Formula  Space group  System  Theory  Remark  Highest stable charge [e]  Lowest stable charge [e]
AlN  -  pair made of a Mg-for-Al substitution and a Hf-for-Al substitution  HSE06  shallow levels aren't counted  1  -1
4H-SiC  P63mc  As on Si's site next to Be on Si's site  HSE06  shallow levels aren't counted  0  -1